First-principles data

A Br_Se center (site 3 of 5) in TiSn4S5Se5 [No. 156] (1 out of 15) was studied in rVV10 (remark: doubtful), where its ΔE_sub equals -0.68 eV. Within PBEsol, a Bi_Ge center in HfTi2GeO8 [No. 25] (1 out of 4) is found to have a ΔE_sub of 3.02 eV.